* Sr2BeN2 (space group C2/m): r2SCAN meta-GGA enthalpy of formation -0.92 eV atom⁻¹
* stannite Ag2CdGeSe4: r2SCAN+rVV10 enthalpy of formation -0.34 eV atom⁻¹
* barium metaniobate (space group P-31m), spin-unpolarized: r2SCAN meta-GGA enthalpy of formation -3.10 eV atom⁻¹
* CrTiO4 (space group I41md): r2SCAN+U enthalpy of formation -2.64 eV atom⁻¹
* E-phase TiNiSi: r2SCAN meta-GGA enthalpy of formation -0.87 eV atom⁻¹
* Cr3MnAl2 (space group P4mm): r2SCAN meta-GGA enthalpy of formation -0.15 eV atom⁻¹
* TiGeO3 (space group R-3): HSE06+D3 enthalpy of formation -2.32 eV atom⁻¹
* VCoIr (space group P63/mmc): r2SCAN meta-GGA enthalpy of formation -0.36 eV atom⁻¹